Simulation summary

Y/Al(111) (single adatom) was studied in r²SCAN+rVV10, where its distance to the nearest Al atom (at its lowest site) equals 2.63 Å, its height above the clean surface's outermost atom (at its lowest site) equals 2.02 Å and its magnitude of its Hirshfeld spin moment (at its lowest site) equals 0.00 μB.